GFN1-xTB (tight binding) predicts that ordered Ga$_{0.5}$Al$_{0.5}$P in P3m1 (-1.2% biaxial strain in the (11-20) plane) has a cell volume per atom of 21.6 A^3/atom.
PBE predicts that GaB$_{3}$SbAs$_{3}$ in R3m has a calculated E$_{g}$ of 0.15 eV.